PET-MAD-S 1.6 (machine-learned potential) gives a neutral molybdenum-on-titanium antisite defect in MoS₂Se₂Ti in P3m1, No. 156 (24-atom cell, from the pure elements) (remark: doubtful: it includes the strain energy of another functional's geometry) a defect formation energy of 1.6 eV.